Calculations on Si–Si scission by OH⁻(aq) at SiH(OH)-Si in a Si(100) cluster model (edge site, H-terminated Si10 cage) (plus 3 explicit H2O, etchant conc. 1 M, proceeding associatively) with ωB97M-V/C-PCM//B3LYP-D4 (remark: this method missed its lab check; the change with temperature is unreliable) yield a log10 k (Eyring, per bond, k in s⁻¹, 80 °C, 1 M etchant) of 4.2. Calculations on Ta–O bond cleavage in TaO(OH)2-OTaO(OH)2 (a cluster model of Ta2O5) by HBr in aqueous solution (3 additional explicit water molecules, 1 M preassociated etchant, incoming ligand binds to the metal first) with r2SCAN-D4/SMD//B3LYP-D4 (remark: this method missed its lab check; the change with temperature is unreliable; the metal has fewer neighbors than in many solids, so may react far more easily than its film; the metal may hold too few waters; ωB97M-V's barriers on metals are below measured ones; forms with a further bridge, which can be much lower, were left out) yield a log₁₀(k_TST/s⁻¹) per bond (80 °C, [preassociated etchant] = 1 M) of 3.7. With PBE0-D3(BJ)/SMD//B3LYP-D4, we obtain for the aqueous cleavage of the Ti-N bond of Ti(OOH)(OH)2-NHTi(OH)3 (a cluster model of titanium nitride in peroxide) by HO2⁻ (keeping its O-O bond) (3 further explicit waters, etchant at 1 mol/L, a path on which the metal first binds the new group) (remark: this method missed its lab check; the change with temperature is unreliable; the metal has fewer neighbors than in many solids, so may react far more easily than its film; the metal may hold too few waters; ωB97M-V's barriers on metals are below measured ones; forms with a further bridge, which can be much lower, were left out) a log10 k (Eyring, per bond, k in s⁻¹, 80 °C, 1 M etchant) of 6.6. Calculations on the aqueous oxidation of the Si-Si bond of Si(OH)F-Si on an edge of a ten-atom cage cut from silicon and capped with H, as on a (100) face (a cluster model of silicon) by peracetic acid (3 additional explicit water molecules, 1 M etchant, stepwise oxidation) with LC-ωPBE-D3(BJ)/SMD//B3LYP-D4 (remark: this method missed its lab check; the change with temperature is unreliable) yield a log10 k (Eyring, per bond, k in s⁻¹, 80 °C, 1 M etchant) of -1.4. Calculations on the Y-O hydrolysis step in acidic wet etching of Y2O3 (modeled by the Y(OH)F(H2O)-OY(OH)2(H2O) cluster) with aqueous H3O⁺ (1 M etchant, +3 explicit H2O, hydrolytic cleavage) with ωB97M-V/C-PCM//B3LYP-D4 (remark: this method missed its lab check; the change with temperature is unreliable; the metal has fewer neighbors than in many solids, so may react far more easily than its film; the metal may hold too few waters; ωB97M-V's barriers on metals are below measured ones; forms with a further bridge, which can be much lower, were left out) yield a log10 k (Eyring, per bond, k in s⁻¹, 80 °C, 1 M etchant) of 4.6 and a log10 k (Eyring, per bond, k in s⁻¹, 160 °C, 1 M etchant) of 5.9. Calculations on the Si-N hydrolysis step in acidic wet etching of SiCN (modeled by the Si(NH2)3-NHCH3 cluster) with aqueous H3O⁺ (plus 3 explicit H2O, etchant conc. 1 M, proceeding associatively) with ωB97M-V/C-PCM//B3LYP-D4 (remark: this method missed its lab check; the change with temperature is unreliable; probably overstates the barrier, as another protonated group would leave first; ωB97M-V's Si-N barriers are far below those from measured etch rates) yield a log10 k (Eyring, per bond, k in s⁻¹, 80 °C, 1 M etchant) of 7.2 and a log10 k (Eyring, per bond, k in s⁻¹, 160 °C, 1 M etchant) of 8.5. With ωB97M-V/C-PCM//B3LYP-D4, we obtain for Si-Si bond breaking by aqueous HF in the presence of acetic acid for silicon modeled as a Si(OH)3-SiH3 cluster (3 extra explicit H2O, [preassociated etchant] = 1 M, associative mechanism) (remark: this method missed its lab check; the change with temperature is unreliable) a log₁₀(k_TST/s⁻¹) per bond (80 °C, [preassociated etchant] = 1 M) of -0.2. With ωB97M-V/C-PCM//B3LYP-D4, we obtain for Si–O bond cleavage in Si(OH)3-OGa(OH)2(H2O) (gallium silicate cluster model) by HF2⁻ in aqueous solution (plus 3 explicit H2O, etchant conc. 1 M, proceeding associatively) (remark: this method missed its lab check; the change with temperature is unreliable; the metal has fewer neighbors than in many solids, so may react far more easily than its film; the metal may hold too few waters; forms with a further bridge, which can be much lower, were left out) a log10 k (Eyring, per bond, k in s⁻¹, 80 °C, 1 M etchant) of 6.8. Calculations on the aqueous cleavage of the Si-O bond of Si(CH3)3-OSiH3 (a cluster model of a low-k organosilicate) by HF with acetic acid (microsolvated by 3 additional H2O, c(preassociated etchant) = 1 mol/L, direct path without an adduct) with ωB97M-V/C-PCM//B3LYP-D4 (remark: this method missed its lab check; the change with temperature is unreliable) yield a log₁₀(k_TST/s⁻¹) per bond (80 °C, [preassociated etchant] = 1 M) of -4.8. Calculations on the aqueous cleavage of the Si-O bond of Si(C3H7)(OH)2-OSiH3 (a cluster model of a low-k film or a silane's monolayer) by water (neat H₂O, associative path, 3 added explicit H₂O) with ωB97M-V/C-PCM//B3LYP-D4 (remark: this method missed its lab check; the change with temperature is unreliable) yield a decadic logarithm of the Eyring–Polanyi rate per bond in s⁻¹ at 80 °C in neat water of -7.7 and a decadic logarithm of the Eyring–Polanyi rate per bond in s⁻¹ at 160 °C in neat water of -5.8. With ωB97M-V/C-PCM//B3LYP-D4, we obtain for the aqueous cleavage of the Ge-N bond of Ge(OH)3-NHGe(OH)3 (a cluster model of the oxidised surface of a nitride of Ge) by F⁻ (3 further explicit waters, etchant at 1 mol/L, associative path) (remark: this method missed its lab check; the change with temperature is unreliable) a log10 k (Eyring, per bond, k in s⁻¹, 80 °C, 1 M etchant) of 5.4. With ωB97M-V/C-PCM//B3LYP-D4, we obtain for SiGe etching by aqueous HF2⁻ plus NH4⁺ (cluster GeH2(SiH3)-SiH3, Ge-Si bond broken) (microsolvated by 3 additional H2O, c(preassociated etchant) = 1 mol/L, direct path without an adduct) (remark: this method missed its lab check; the change with temperature is unreliable; ωB97M-V's barriers for Ge and SiGe are far above those from measured etch rates) a log₁₀(k_TST/s⁻¹) per bond (80 °C, [preassociated etchant] = 1 M) of -13.8.